Simulation summary

With PET-OMat-S (machine-learned potential), we obtain for HfGe$_2$SiO$_8$ in #119 a C$_{44}$ of 27.61 GPa, a ν (Hill average) of 0.357, an aggregate compressional wave velocity V$_P$ of 6.411 km/s, a transverse acoustic velocity v$_T$ in polycrystalline form of 3.022 km/s and a θ$_D$ from the mean sound velocity of 456.6 K.

Calculations on BeCd2Zn5Te8 in R3m with MACE-MPA-0 (machine-learned potential) yield a C$_{44}$ of 15.17 GPa, a ν (Hill average) of 0.320, an aggregate compressional wave velocity V$_P$ of 3.572 km/s, a transverse acoustic velocity v$_T$ in polycrystalline form of 1.837 km/s and a θ$_D$ from the mean sound velocity of 195.9 K.

Calculations on HfAuAg in #107 with DFT-PBEsol yield a C$_{44}$ of 68.97 GPa, a Drude ħω_p (rms average over x, y and z) of 2.388 eV, an ω$_p$ (basal plane) of 2.456 eV, a c-axis Drude plasma frequency of 2.245 eV, a ⟨ρλ⟩ (orientational average) of 28.15 10⁻¹⁶ Ω m² and a ρ$_{0λ}$ within the basal plane of 23.92 10⁻¹⁶ Ω m².

Calculations on CaZn$_4$Si$_3$ in #123 with PET-OMat-S (machine-learned potential) yield a C$_{44}$ of 43.53 GPa, a ν (Hill average) of 0.306, an aggregate compressional wave velocity V$_P$ of 4.912 km/s, a transverse acoustic velocity v$_T$ in polycrystalline form of 2.596 km/s and a θ$_D$ from the mean sound velocity of 329.5 K.

Calculations on GaIn$_4$N$_5$ in #87 with SevenNet-l3i5 (machine-learned potential) yield a C$_{44}$ of 99.58 GPa, a ν (Hill average) of 0.276, an aggregate compressional wave velocity V$_P$ of 6.004 km/s, a transverse acoustic velocity v$_T$ in polycrystalline form of 3.342 km/s and a θ$_D$ from the mean sound velocity of 478.5 K.

Calculations on LaZrPd$_2$Sb$_2$ in #164 with SevenNet-0 (machine-learned potential) yield a C$_{44}$ of 26.73 GPa, a ν (Hill average) of 0.391, an aggregate compressional wave velocity V$_P$ of 3.892 km/s, a transverse acoustic velocity v$_T$ in polycrystalline form of 1.649 km/s and a θ$_D$ from the mean sound velocity of 194.4 K.

With PET-OMAD-S (machine-learned potential), we obtain for In$_2$BP$_3$ in #119 a C$_{44}$ of 40.57 GPa, a ν (Hill average) of 0.310, an estimated Vickers hardness (empirical correlation) of 5.616 GPa, an aggregate compressional wave velocity V$_P$ of 5.408 km/s, a transverse acoustic velocity v$_T$ in polycrystalline form of 2.840 km/s and a θ$_D$ from the mean sound velocity of 348.3 K.

Calculations on SrMg$_2$La in #123 with MACE-MPA-0 (machine-learned potential) yield a C$_{44}$ of 22.26 GPa and a ν (Hill average) of 0.250.

Calculations on CuPd in P-6m2 with PET-OMAD-S (machine-learned potential) yield a C$_{44}$ of 49.92 GPa, a ν (Hill average) of 0.344, an aggregate compressional wave velocity V$_P$ of 4.872 km/s, a transverse acoustic velocity v$_T$ in polycrystalline form of 2.373 km/s and a θ$_D$ from the mean sound velocity of 336.4 K.

Calculations on HfTiBS in #186 with MACE-MPA-0 (machine-learned potential) yield a C$_{44}$ of 104.8 GPa, a ν (Hill average) of 0.231, an aggregate compressional wave velocity V$_P$ of 6.003 km/s, a transverse acoustic velocity v$_T$ in polycrystalline form of 3.552 km/s and a θ$_D$ from the mean sound velocity of 479.1 K.

With PET-OMat-S (machine-learned potential), we obtain for Ta$_2$WRu$_2$ in #107 (remark: doubtful: the cell is unstable against strain in DFT) a C$_{44}$ of 75.09 GPa and a ν (Hill average) of 0.390.

Calculations on CdGa$_4$Bi$_4$Se in #160 with PET-OMAD-S (machine-learned potential) yield a C$_{44}$ of 13.92 GPa, a ν (Hill average) of 0.329, an aggregate compressional wave velocity V$_P$ of 3.004 km/s, a transverse acoustic velocity v$_T$ in polycrystalline form of 1.517 km/s and a θ$_D$ from the mean sound velocity of 161.2 K.

Calculations on Ta$_2$P$_3$ in #187 with PET-MAD-S 1.6 (machine-learned potential) yield a C$_{44}$ of 83.44 GPa, a ν (Hill average) of 0.251, an aggregate compressional wave velocity V$_P$ of 5.412 km/s, a transverse acoustic velocity v$_T$ in polycrystalline form of 3.121 km/s and a θ$_D$ from the mean sound velocity of 402.9 K.

Calculations on Cd$_4$ZnSe$_2$Te$_3$ in #160 with Stillinger-Weber (force field) yield a C$_{44}$ of 22.39 GPa, a ν (Hill average) of 0.289, an aggregate compressional wave velocity V$_P$ of 3.753 km/s, a transverse acoustic velocity v$_T$ in polycrystalline form of 2.044 km/s and a θ$_D$ from the mean sound velocity of 217.8 K.

Calculations on BaPtTe in #194 with DFT-PBEsol yield a C$_{44}$ of 27.61 GPa, a ν (Hill average) of 0.312, an aggregate compressional wave velocity V$_P$ of 3.363 km/s, a transverse acoustic velocity v$_T$ in polycrystalline form of 1.759 km/s and a θ$_D$ from the mean sound velocity of 192.2 K.

With PET-OMAD-S (machine-learned potential), we obtain for SrGaAs in #156 a C$_{44}$ of 34.74 GPa, a ν (Hill average) of 0.281, an aggregate compressional wave velocity V$_P$ of 3.756 km/s, a transverse acoustic velocity v$_T$ in polycrystalline form of 2.072 km/s and a θ$_D$ from the mean sound velocity of 234.9 K.

Calculations on Ba$_3$Sc$_2$S$_6$ in #139 with PET-OMat-S (machine-learned potential) yield a C$_{44}$ of 16.67 GPa, a ν (Hill average) of 0.299, an aggregate compressional wave velocity V$_P$ of 4.563 km/s, a transverse acoustic velocity v$_T$ in polycrystalline form of 2.441 km/s and a θ$_D$ from the mean sound velocity of 266.8 K.

Calculations on Zr2GaN in R-3m with PET-OMat-S (machine-learned potential) yield a C$_{44}$ of 66.11 GPa, a ν (Hill average) of 0.285, an aggregate compressional wave velocity V$_P$ of 5.706 km/s, a transverse acoustic velocity v$_T$ in polycrystalline form of 3.129 km/s and a θ$_D$ from the mean sound velocity of 410.3 K.

Calculations on AuSnAs in #160 with PET-OMat-S (machine-learned potential) yield a C$_{44}$ of 8.65 GPa and a ν (Hill average) of 0.310.

Calculations on CsMgSb in P4/nmm with PET-OMAD-S (machine-learned potential) yield a C$_{44}$ of 7.92 GPa, a ν (Hill average) of 0.247, an aggregate compressional wave velocity V$_P$ of 2.816 km/s, a transverse acoustic velocity v$_T$ in polycrystalline form of 1.632 km/s and a θ$_D$ from the mean sound velocity of 164.6 K.

Calculations on In$_5$Ga$_2$P$_3$As$_4$ in #160 with PET-OMAD-S (machine-learned potential) yield a C$_{44}$ of 25.20 GPa, a ν (Hill average) of 0.295, an estimated Vickers hardness (empirical correlation) of 4.346 GPa, an aggregate compressional wave velocity V$_P$ of 4.381 km/s, a transverse acoustic velocity v$_T$ in polycrystalline form of 2.363 km/s and a θ$_D$ from the mean sound velocity of 267.0 K.

With PET-OMat-S (machine-learned potential), we obtain for LuRhAu$_2$ in #123 a C$_{44}$ of 74.80 GPa, a ν (Hill average) of 0.331, an aggregate compressional wave velocity V$_P$ of 3.636 km/s, a transverse acoustic velocity v$_T$ in polycrystalline form of 1.826 km/s and a θ$_D$ from the mean sound velocity of 233.7 K.

Calculations on MgVPd$_2$ in #123 with PET-OMAD-S (machine-learned potential) yield a C$_{44}$ of 89.23 GPa, a ν (Hill average) of 0.294, an aggregate compressional wave velocity V$_P$ of 5.286 km/s, a transverse acoustic velocity v$_T$ in polycrystalline form of 2.853 km/s and a θ$_D$ from the mean sound velocity of 388.5 K.

Calculations on CdInBiTe in #160 with PET-OMAD-S (machine-learned potential) yield a C$_{44}$ of 12.21 GPa, a ν (Hill average) of 0.318, an aggregate compressional wave velocity V$_P$ of 2.869 km/s, a transverse acoustic velocity v$_T$ in polycrystalline form of 1.482 km/s and a θ$_D$ from the mean sound velocity of 149.4 K.